First-principles data

We ran ωB97M-V/C-PCM//B3LYP-D4 on the breaking of the Si-O bond in a cluster model of SiO2, Si(OH)3-OSiH3, on reaction with HF2⁻ in the aqueous phase (1 further explicit water, etchant at 1 mol/L, associative path) (remark: this method missed its lab check; with so few waters the separated reactants lie too high, so the etchant seems too reactive) and found that its Gibbs energy of the reactant complex relative to the separated reactants (25 °C) is 5.0 kJ/mol, its Gibbs energy of the first transition state relative to the separated reactants (Si-F forms, 25 °C) is 36.6 kJ/mol, its Gibbs energy of the intermediate relative to the separated reactants (adduct, 25 °C) is 23.6 kJ/mol, its Gibbs energy of the second transition state relative to the separated reactants (Si-O breaks and H transfer, 25 °C) is 41.2 kJ/mol and its Gibbs energy of the product complex relative to the separated reactants (25 °C) is 9.2 kJ/mol. When the aqueous Ge(GeH3)2F–H + H2O reaction (Ge–H cleavage, germanium cluster model) (model with 3 extra explicit waters, reacting associatively in pure water) is calculated with ωB97M-V/SMD//B3LYP-D4 (remark: this method missed its lab check), the Gibbs energy of the reactant complex relative to the separated reactants (25 °C) is 20.3 kJ/mol, the Gibbs energy of the intermediate relative to the separated reactants (adduct, 25 °C) is 17.3 kJ/mol, the Gibbs energy of the second transition state relative to the separated reactants (Ge-H breaks and 4 H transfers, 25 °C) is 140.7 kJ/mol and the Gibbs energy of the product complex relative to the separated reactants (25 °C) is 0.0 kJ/mol.